DFT results

[rVV10] InBiCl6 in P312: elastic stiffness coefficient c13 = 3.78 GPa, elastic stiffness coefficient c33 = 19.63 GPa, elastic stiffness coefficient c44 = 3.11 GPa, ν (Hill average) = 0.316
[r2SCAN+SOC] BaLaZn4 in P6/mmm: ΔH_f = -0.32 eV atom⁻¹